Simulation summary

| Compound | Space group | Functional | Remark | Formation energy referenced to the Immm phases of NaIn2I3 and NaIn2Cl3 [meV/atom] |
|---|---|---|---|---|
| In4Na2ICl5 | C2/m | HSE | doubtful: it includes the strain energy of another functional's geometry | 7.484 |
| In4Na2I3Cl3 | C2 | GGA-PBEsol | doubtful: the cell and its end members may not have kept one structure | -11.99 |